First-principles data

- CoNi [P4/nmm, no. 129], 2:2 superlattice: DFT-r2SCAN calculated bandgap 0.00 eV
- dinickel boride (Ni$_{2}$B) [I4/mcm, no. 140]: HSE12s calculated bandgap 0.00 eV; vs measured: band gap = 0 eV (metallic, no gap)
- HgRu$_{2}$P [Cmcm, no. 63]: DFT (LDA) DOS within ~0.4 eV of E$_{F}$ 0.714 states/eV per atom
- ordered Mo$_{0.5}$W$_{0.5}$Ni$_{3}$ [P4/mmm, no. 123], 1:1 superlattice: OFR2 DOS within ~0.4 eV of E$_{F}$ 1.528 states/eV per atom